Formula, Symmetry, Functional, Result, observed
Sn2TeI2, R-3m, rev-vdW-DF2, net magnetization 0.00 μ_B/atom, -
CaIn2Sn2, Cmmm, "r2SCAN, from the optical spectrum", plasma frequency ω_p of the free electrons 5.26 eV, -
Tl2Ba2Si2O7, R-3m, r2SCAN meta-GGA, net magnetization 0.00 μ_B/atom, -
Sr3TlN, Pm-3m, "r2SCAN, from the optical spectrum", plasma frequency ω_p of the free electrons 1.97 eV, -
Th2Pd3Ge4, Cmcm, "PBEsol, at 300 K with vibrations", vibrationally corrected PBEsol equilibrium volume at 300 K 19.33 Å^3/atom, -
ZnC2N4H2, Pnnm, r2SCAN+rVV10, net magnetization 0.00 μ_B/atom, -
Pd3PtIn4, Im-3m, "r2SCAN, from the optical spectrum", plasma frequency ω_p of the free electrons 7.37 eV, -
KNbTe2, P6_3/mmc, DFT (PBEsol), ΔE_f -0.68 eV per atom, -
Cu3Ge4As7, R3, "PBEsol, Reuss's bound at 300 K", "B_R (300 K, PBEsol) 72.6 GPa", -
Chevrel-phase CuMo3S4, P-1, r2SCAN+rVV10, ΔE_f -0.71 eV per atom, -
ordered SrI1.5Br0.5, P2_1, r2SCAN+rVV10, ΔE_f -2.05 eV per atom, -
TcO3F, P21/c, r2SCAN+rVV10 with independent particles and HSE06's gap, high-frequency dielectric constant ε_∞ in the independent-particle approximation 4.02; Abbe coefficient 19.2; spread in the absorption edge across light polarizations 0.32 eV; theoretical maximum solar cell efficiency for a film 500 nm thick 0.0 %; α(589 nm) 0.00 per μm, -
Nb2CAs MAX phase, -, r2SCAN meta-GGA, density 7.88 g/cc; cohesive energy (E_coh) 6.59 eV per atom; density of states at the Fermi energy 0.33 per eV per atom, density 8.025 g/cm³ (theoretical density from lattice parameters)
Ba4Sb2ICl, R-3m, r2SCAN+rVV10 with independent particles and HSE06's gap, high-frequency dielectric constant ε_∞ in the independent-particle approximation 6.31; spread in the absorption edge across light polarizations 0.18 eV; α(589 nm) 10.58 per μm, -
TlAl2AsSe6, P1, r2SCAN meta-GGA, high-frequency dielectric constant 7.22, -
RbLuHfO4, P2/m, r2SCAN+rVV10, lowest zone-centre optical mode frequency 43 cm^-1; wavenumber of the highest vibrational mode at the Brillouin zone center with TO–LO splitting 612 cm^-1, -
CsTaF6, R-3, r2SCAN meta-GGA, volume per atom 18.1 Å^3/atom, -
Cu3In, Fm-3m, "r2SCAN, harmonic", "softest optical mode frequency at the Γ point (r2SCAN, negative for an unstable mode) 136 cm^-1; r2SCAN maximum zone-center phonon frequency without the nonanalytic correction 196 cm^-1; r2SCAN frequency of the softest cell-doubling mode (imaginary shown as negative) -36 cm^-1; largest imaginary phonon frequency (r2SCAN, given as negative, 0 if none) -36 cm^-1; maximum phonon wavenumber at the r2SCAN level 215 cm^-1", -
RuP3, Im-3, "PBEsol, Reuss's bound at 300 K", "B_R (300 K, PBEsol) 162.8 GPa", -
RbBa2Ge2Cl, Cmmm, r2SCAN meta-GGA, net magnetization 0.00 μ_B/atom, -
Li2HgSiTe4, I-42m, HSE06 hybrid DFT, ΔE_f -0.56 eV per atom, -
ZnPo, F-43m, r2SCAN+rVV10, ΔE_f -0.27 eV per atom, -
InGeSe, R-3m, r2SCAN+rVV10, density 5.41 g/cc; signed distance to the hull of all other phases (positive above) 6 meV/atom; cohesive energy (E_coh) 3.57 eV per atom, -
Sr2ZnP2, Pmmn, "r2SCAN, averaged at 300 K", average hole effective mass 0.39 m0, -
CaPdH, P4/mmm, r2SCAN meta-GGA, ΔE_f -0.63 eV per atom, -
Tc2OsZn, Fm-3m, r2SCAN meta-GGA, density 13.30 g/cc; signed distance to the hull of all other phases (positive above) 373 meV/atom; cohesive energy (E_coh) 5.26 eV per atom; density of states at the Fermi energy 1.08 per eV per atom, -
NaPd3H, Pm-3m, "PBEsol, quasi-harmonic to first order", average linear thermal expansion coefficient at 300 K (PBEsol) 22.7 ×10⁻⁶ K⁻¹; mode-averaged Grüneisen parameter at 300 K calculated with the PBEsol functional 2.68; isochoric thermal pressure coefficient at 300 K calculated with the PBEsol functional 7.89 MPa/K, -
ilmenite FeTiO3, R-3, HSE06 hybrid DFT, calculated E_gap 1.87 eV, -
Pd3Bi, Pmma, r2SCAN meta-GGA, density 12.69 g/cc; cohesive energy (E_coh) 3.89 eV per atom; density of states at the Fermi energy 0.431 per eV per atom, -
L21 Ni2MnIn, -, r2SCAN meta-GGA, net magnetization 1.21 μ_B/atom, saturation moment per atom 1.11 μB (L2_1)
NaLiZnCl4, Pc, r2SCAN meta-GGA, density 2.14 g/cc; signed distance to the hull of all other phases (positive above) 32 meV/atom; cohesive energy (E_coh) 3.09 eV per atom, -
NaTl3Th2Te6, C2/m, HSE06 hybrid DFT, calculated E_g^dir 1.98 eV; calculated band gap with SOC 1.46 eV, -